First-principles data

HSE06 gives a magnesium-for-carbon substitution in 4H-SiC [No. 186] (polytype 4H, C k-site, charge state +2, 2 unpaired e⁻, Mg relaxed off-site) (remark: its small supercell probably lowers the symmetry; from a small supercell, whose images affect the defect strongly) an on-site IFC of Mg (softest axis) of 6.4 eV/Å², a Mg self-force constant in the principal direction of intermediate stiffness of 6.4 eV/Å² and an on-site spring constant k_max of magnesium in the direction of greatest stiffness of 19.1 eV/Å².